formula	symmetry	theory	remark	magnetic moment per atom [Bohr magnetons per atom]
BaN4PTa	I-4	DFT-r2SCAN	-	0.0
ScNb3O6	P6322	DFT-r2SCAN	-	0.0
SrMnO2	Cmcm	DFT-r2SCAN	-	0.5
sodium manganese chloride (Na2MnCl6)	R-3	DFT-r2SCAN	-	0.0
Cs3U3Se2S4	C2/m	DFT-PBE	-	0.0
nickel fluoride (NiF4)	C2/m	DFT-r2SCAN	-	0.4
uranium niobium oxide (UNb2O8)	Cmm2	DFT-r2SCAN	-	0.0
ClO4V4	Pmmn	r²SCAN+rVV10	-	0.0
Pd-Pt-Sn compound Pd5PtSn3	P6_3/mcm	DFT-r2SCAN	-	0.0
Br2ClRb	P4mm	r²SCAN+rVV10	-	0.0
potassium silver oxide (KAgO)	I4/mmm	DFT-r2SCAN	-	0.0
C2EuO6Sr	Pmm2	DFT-r2SCAN	-	0.7
Li4Pd5O12	C2/c	DFT-r2SCAN	-	0.0
rubidium thallium chloride (RbTl4Cl5)	Pmn2_1	r²SCAN+rVV10	-	0.0
sodium palladium fluoride (NaPdF3)	Cmcm	DFT-PBE	-	0.0
La-Co-Al compound LaCo2Al3	Cmcm	DFT-r2SCAN	-	0.0
ClInO	Pmmn	r²SCAN+rVV10	-	0.0
Na8Sr3MgNi4F24	P1	r²SCAN+U	the magnetic order is undecided	0.2
Cu4V2O9	P1	DFT-r2SCAN	-	0.0
Ge2H2O3	Fd-3m	r²SCAN+rVV10	-	0.0
strontium lanthanum arsenide (Sr7LaAs6)	R3	DFT-PBE	-	0.0
Sc-Hf-Al compound ScHfAl	P6_3/mmc	DFT-PBE	-	0.0
B2NiO4	C2/c	PBE+U	-	0.0
iron gallium fluoride (FeGa2F9)	P-3m1	r²SCAN+U	the magnetic order is undecided	0.0